First-principles data

tetragonal Co4 Ge6 Ti1 (No. 121), (001) surface plane, slab thickness = 12.7 Å
functional: DFT-PBEsol
D(E) averaged from about 0.2 eV below to about 0.2 eV above EF: 0.601 states/eV per atom

La2ZnIn (P4/mmm), (110) surface, 8.0 Å film
functional: DFT-HSE06
D(E) averaged from about 0.2 eV below to about 0.2 eV above EF: 0.786 states/eV per atom

tetragonal Nb1 O4 Sr2 (No. 139), (100) surface plane, slab thickness = 8.0 Å
functional: TASK
D(E) averaged from about 0.2 eV below to about 0.2 eV above EF: 0.191 states/eV per atom

tetragonal Ir1 Mg2 Si2 (No. 127), (100) surface plane, slab thickness = 6.2 Å
functional: MS1
D(E) averaged from about 0.2 eV below to about 0.2 eV above EF: 0.433 states/eV per atom

orthorhombic Ba1 La1 Si2 (No. 63), (100) surface plane, slab thickness = 6.8 Å
functional: DFT-r2SCAN
D(E) averaged from about 0.2 eV below to about 0.2 eV above EF: 0.816 states/eV per atom

Mn2Fe3Pt2Ni3 (P4mm), (110) surface, 5.5 Å film
functional: DFT-PBEsol
remark: not the ground state; doubtful
D(E) averaged from about 0.2 eV below to about 0.2 eV above EF: 0.878 states/eV per atom
electron spin polarization in an energy window around EF: -44.93 %

tetragonal Al4 Rh1 Ru3 (No. 123), (110) surface plane, slab thickness = 4.2 Å
functional: DFT-HSE06
D(E) averaged from about 0.2 eV below to about 0.2 eV above EF: 0.496 states/eV per atom

monoclinic zirconium tritelluride (No. 11), sheet, 1L
functional: r2SCAN+SOC
D(E) averaged from about 0.2 eV below to about 0.2 eV above EF: 0.257 states/eV per atom

monoclinic Hf1 S2 Se2 V1 (No. 8)
functional: optPBE-vdW
D(E) averaged from about 0.2 eV below to about 0.2 eV above EF: 0.463 states/eV per atom
electron spin polarization in an energy window around EF: 83.58 %
maximum site-projected spin moment: 1.163 μ_B

trigonal Co1 Cu4 Ni1 (No. 156), (11-20) surface plane, slab thickness = 3.7 Å
functional: DFT-PBEsol
D(E) averaged from about 0.2 eV below to about 0.2 eV above EF: 0.793 states/eV per atom
electron spin polarization in an energy window around EF: -56.54 %

hexagonal S1 Sc2 (No. 194), (10-10) surface plane, slab thickness = 5.9 Å
functional: DFT-r2SCAN
D(E) averaged from about 0.2 eV below to about 0.2 eV above EF: 1.088 states/eV per atom

orthorhombic In1 Ni2 Sn2 (No. 59)
functional: DFT-HSE06
remark: doubtful
D(E) averaged from about 0.2 eV below to about 0.2 eV above EF: 0.247 states/eV per atom

orthorhombic tantalum monoboride (No. 63)
functional: BEEF-vdW
D(E) averaged from about 0.2 eV below to about 0.2 eV above EF: 0.223 states/eV per atom

hexagonal C2 Ga1 Ge1 Mo4 (No. 187), (11-20) surface plane, slab thickness = 4.6 Å
functional: r2SCAN+SOC
D(E) averaged from about 0.2 eV below to about 0.2 eV above EF: 0.635 states/eV per atom

hexagonal Ir1 Rh2 Zn3 Zr3 (No. 189), (10-10) surface plane, slab thickness = 18.8 Å
functional: vdW-DF3-opt1
D(E) averaged from about 0.2 eV below to about 0.2 eV above EF: 0.749 states/eV per atom

rhombohedral Ba1 Ni3 (No. 166), (11-20) surface plane, slab thickness = 8.1 Å
functional: HISS
remark: doubtful: the cells may be in different spin or electronic states, so their differences needn't come from the stated change
D(E) averaged from about 0.2 eV below to about 0.2 eV above EF: 0.500 states/eV per atom